crystal  symmetry  method  remark  E_onset (direct absorption, α = 1/μm) [eV]  calculated optical absorption onset relative to E_g [eV]  E_onset (direct absorption, α = 10/μm) [eV]  direct absorption coefficient at 589 nm [per μm]  photovoltaic efficiency limit of a 0.5 μm film from direct optical transitions [%]
(NH4)2H2P2O6  Pccn  r²SCAN+rVV10 shifted to the HSE06 gap  -  7.15  0.37  7.56  0.00  0.0
ZnBeS2  Cm  r²SCAN shifted to the HSE06 gap  -  4.67  0.59  5.25  0.00  0.0
Ag2Si2O5  Pbcn  r²SCAN shifted to the HSE06 gap  -  3.42  0.55  5.38  0.00  1.7
LaRh(BO3)2  R-3  r²SCAN shifted to the HSE06 gap  -  4.04  0.24  4.31  0.00  0.0
CsLiScBr5  C2/c  r²SCAN+rVV10 shifted to the HSE06 gap  -  4.40  0.13  4.63  0.00  0.0
Na3Sr2PaSe6  C2/m  r²SCAN+rVV10 shifted to the HSE06 gap  -  3.14  0.28  3.22  0.00  4.4
C5H12MgN2O9  P-1  r²SCAN+rVV10 shifted to the HSE06 gap  -  3.83  0.03  3.90  0.00  0.2
In(TeO3)Cl  P21/c  r²SCAN+rVV10 shifted to the HSE06 gap  -  4.53  0.09  4.94  0.00  0.0
Ac3O4At  P4/mmm  r²SCAN shifted to the HSE06 gap  -  3.71  0.21  4.92  0.00  0.5
CaPdCl6  P-31c  r²SCAN+rVV10 shifted to the HSE06 gap  -  2.91  0.13  3.01  0.00  5.5
Cs2CdI3Cl  Immm  r²SCAN+rVV10 shifted to the HSE06 gap  -  3.16  0.33  4.02  0.00  2.7
Mn7(HPO4)4(PO4)2  P-1  r²SCAN+U shifted to the HSE06 gap  -  5.96  1.16  7.42  0.00  0.0
K3Sr2Cl7  I4/mmm  r²SCAN+rVV10 shifted to the HSE06 gap  -  5.88  0.19  7.09  0.00  0.0
Na2NdDyS4  P2/m  r²SCAN shifted to the HSE06 gap  4f levels left out  3.72  0.63  3.85  0.00  0.8
GeBrF  P2_1/m  r²SCAN+rVV10 shifted to the HSE06 gap  -  3.62  0.31  3.69  0.00  0.7
FrSr2Nb3O10  P4/mmm  r²SCAN shifted to the HSE06 gap  -  4.01  1.14  5.00  0.00  0.0
C9H11CdClN6O  P-1  r²SCAN+rVV10 shifted to the HSE06 gap  -  4.52  0.02  4.67  0.00  0.0
LiVMoO6  Cm  r²SCAN shifted to the HSE06 gap  -  4.22  0.03  4.55  0.00  0.0
ZrSe2Cl12  Fdd2  r²SCAN+rVV10 shifted to the HSE06 gap  -  4.12  0.04  4.18  0.00  0.0
BaSr2ZnO4  Cmcm  r²SCAN shifted to the HSE06 gap  -  4.40  0.06  5.07  0.00  0.0
Cu(SeO2)2(AsF6)2  C2  r²SCAN shifted to the HSE06 gap  -  3.99  0.09  5.35  0.00  0.0
La2MgTcO6  C2/m  r²SCAN shifted to the HSE06 gap  -  3.46  0.26  3.67  0.00  1.4
KLi6TaO6  R-3m  r²SCAN shifted to the HSE06 gap  -  6.52  0.33  6.64  0.00  0.0
Lu(TeO3)F  P21/m  r²SCAN shifted to the HSE06 gap  -  4.57  0.09  5.33  0.00  0.0